{"formula": "VO₂F", "sg": "P2₁", "xc": "at 0 K, r²SCAN", "max. clamped EO coefficient rij [pm/V]": 68.41, "clamped (n³r)_max [pm/V]": 876.7, "maximum ratio of clamped n³r to the dielectric constant in the field direction [pm/V]": 35.78}
{"formula": "CuGaGe₂P₄", "sg": "I-4", "xc": "HSE", "computed VBM–CBM gap [eV]": 1.4}
{"formula": "cotunnite-type PbBr₂", "xc": "optB86b-vdW", "theoretical density [g cm⁻³]": 6.69, "energy relative to competing phases [meV/atom]": -345, "measured": "density 6.69 g/cm³ (orthorhombic, 298 K)"}
{"formula": "KCoC4O4", "sg": "R3", "xc": "HSE", "computed direct gap Eg^dir [eV]": 5.28}